DFT results

Zr6Os7Al16 [Fm-3m] by r2SCAN meta-GGA -> ε_2^inter(3 eV) 9.5, ε_2^inter(5 eV) 9.1
SrNi2Al9 [P6/mmm] by r2SCAN meta-GGA -> ε_2^inter(0.5 eV) 50, ε_2^inter(0.75 eV) 32, ε_2^inter(1 eV) 22, ε_2^inter(1.25 eV) 31, ε_2^inter(1.5 eV) 32, ε_2^inter(2 eV) 41
Ti5Ni4Ir [P4/mmm] by r2SCAN meta-GGA -> ε_2^inter(3 eV) 23, ε_2^inter(5 eV) 12
TaV2Rh [Ama2] by r2SCAN meta-GGA -> ε_2^inter(0.5 eV) 99, ε_2^inter(0.75 eV) 84, ε_2^inter(1 eV) 52, ε_2^inter(1.25 eV) 53, ε_2^inter(1.5 eV) 56, ε_2^inter(2 eV) 43
Cu3GeS4 [I-42m] by r2SCAN meta-GGA -> ε_2^inter(3 eV) 2.5, ε_2^inter(5 eV) 7.2
Ba6AgAu5 [Immm] by r2SCAN meta-GGA -> ε_2^inter(3 eV) 2.8, ε_2^inter(5 eV) 5.1
La4O3N [Cmmm] by r2SCAN meta-GGA -> ε_2^inter(3 eV) 1.3, ε_2^inter(5 eV) 1.7
HoRh2Si2 [I4/mmm] by r2SCAN meta-GGA -> ε_2^inter(3 eV) 9.4, ε_2^inter(5 eV) 7.0
ScCu6Ga6 [Immm] by r2SCAN meta-GGA -> ε_2^inter(3 eV) 20, ε_2^inter(5 eV) 7.5
La2Rh4PdSn3 [P-4m2] by r2SCAN meta-GGA -> ε_2^inter(3 eV) 13, ε_2^inter(5 eV) 6.8
SrAgBi [P63/mmc] by r2SCAN+rVV10 -> ε_2^inter(0.5 eV) 6.2, ε_2^inter(0.75 eV) 5.4, ε_2^inter(1 eV) 6.5, ε_2^inter(1.25 eV) 7.2, ε_2^inter(1.5 eV) 6.5, ε_2^inter(2 eV) 12
MgSn3 [P63/mmc] by r2SCAN meta-GGA -> ε_2^inter(0.5 eV) 188, ε_2^inter(0.75 eV) 117, ε_2^inter(1 eV) 80, ε_2^inter(1.25 eV) 56, ε_2^inter(1.5 eV) 38, ε_2^inter(2 eV) 26
CoPt3 [P4/mmm] by r2SCAN meta-GGA -> ε_2^inter(0.5 eV) 95, ε_2^inter(0.75 eV) 75, ε_2^inter(1 eV) 52, ε_2^inter(1.25 eV) 40, ε_2^inter(1.5 eV) 32, ε_2^inter(2 eV) 24
Ag4ZnIn7 [P-3m1] by r2SCAN meta-GGA -> ε_2^inter(3 eV) 7.3, ε_2^inter(5 eV) 1.8
Ba2Pd3InSb4 [P-4m2] by r2SCAN+rVV10 -> ε_2^inter(3 eV) 11, ε_2^inter(5 eV) 7.4
Ti3VGa2C2 [P3m1] by r2SCAN meta-GGA -> ε_2^inter(0.5 eV) 44, ε_2^inter(0.75 eV) 35, ε_2^inter(1 eV) 28, ε_2^inter(1.25 eV) 22, ε_2^inter(1.5 eV) 24, ε_2^inter(2 eV) 20
HfNbAl4 [F-43m] by r2SCAN meta-GGA -> ε_2^inter(0.5 eV) 66, ε_2^inter(0.75 eV) 39, ε_2^inter(1 eV) 24, ε_2^inter(1.25 eV) 21, ε_2^inter(1.5 eV) 21, ε_2^inter(2 eV) 26
Zr12AuAl3 [P4/mmm] by r2SCAN meta-GGA -> ε_2^inter(0.5 eV) 72, ε_2^inter(0.75 eV) 69, ε_2^inter(1 eV) 53, ε_2^inter(1.25 eV) 41, ε_2^inter(1.5 eV) 34, ε_2^inter(2 eV) 20
HfIn [P2/m] by r2SCAN meta-GGA -> ε_2^inter(3 eV) 17, ε_2^inter(5 eV) 9.7
LuCu3Al2 [Cmmm] by r2SCAN meta-GGA -> ε_2^inter(0.5 eV) 72, ε_2^inter(0.75 eV) 37, ε_2^inter(1 eV) 17, ε_2^inter(1.25 eV) 14, ε_2^inter(1.5 eV) 14, ε_2^inter(2 eV) 13
LaGaAl2 [Ama2] by r2SCAN meta-GGA -> ε_2^inter(3 eV) 14, ε_2^inter(5 eV) 9.8
Ca3Cu2Ga9 [Immm] by r2SCAN meta-GGA -> ε_2^inter(0.5 eV) 50, ε_2^inter(0.75 eV) 46, ε_2^inter(1 eV) 36, ε_2^inter(1.25 eV) 41, ε_2^inter(1.5 eV) 44, ε_2^inter(2 eV) 28
CaAg3In2 [Cmcm] by r2SCAN meta-GGA -> ε_2^inter(3 eV) 6.0, ε_2^inter(5 eV) 3.7
Sr2Pd4AsP3 [P-4m2] by r2SCAN meta-GGA -> ε_2^inter(3 eV) 3.6, ε_2^inter(5 eV) 6.2
La2MgAg3Zn4 [P-4m2] by r2SCAN meta-GGA -> ε_2^inter(3 eV) 7.9, ε_2^inter(5 eV) 5.0
YAu2Ga [P63/mmc] by r2SCAN meta-GGA -> ε_2^inter(0.5 eV) 63, ε_2^inter(0.75 eV) 55, ε_2^inter(1 eV) 40, ε_2^inter(1.25 eV) 22, ε_2^inter(1.5 eV) 11, ε_2^inter(2 eV) 9.7
Y2Al [I4/mmm] by r2SCAN meta-GGA -> ε_2^inter(0.5 eV) 44, ε_2^inter(0.75 eV) 53, ε_2^inter(1 eV) 44, ε_2^inter(1.25 eV) 26, ε_2^inter(1.5 eV) 15, ε_2^inter(2 eV) 17
ordered Sr0.5Ca0.5Ir2 [F-43m] by r2SCAN meta-GGA -> ε_2^inter(3 eV) 12, ε_2^inter(5 eV) 5.7
Rh7B3 [P63mc] by r2SCAN meta-GGA -> ε_2^inter(3 eV) 13, ε_2^inter(5 eV) 8.0
ZrTa4Ru5 [P4/mmm] by r2SCAN meta-GGA -> ε_2^inter(0.5 eV) 86, ε_2^inter(0.75 eV) 44, ε_2^inter(1 eV) 27, ε_2^inter(1.25 eV) 22, ε_2^inter(1.5 eV) 19, ε_2^inter(2 eV) 22
ScMgInSn [Pmmm] by r2SCAN meta-GGA -> ε_2^inter(3 eV) 13, ε_2^inter(5 eV) 7.9
La4Ru2Ag5 [P2/m] by r2SCAN meta-GGA -> ε_2^inter(3 eV) 12, ε_2^inter(5 eV) 5.3